Computed values

formula	system	method	remark	shortest bond from adsorbate Ga to surface Al [angstrom]	shortest bond from adsorbate Ga to surface Ru [angstrom]	shortest bond from adsorbate C to surface Ru [angstrom]	largest change in gallium-carbon bond length on adsorption [angstrom]	largest change in carbon-hydrogen bond length on adsorption [angstrom]
Ga(CH3)3 adsorbed on the clean RuAl(110) surface	molecular adsorption, coverage 1.00 nm⁻²	r2SCAN+rVV10	at best metastable, as a reacted form is lower in r2SCAN+rVV10	2.66	2.56	2.30	0.298	0.022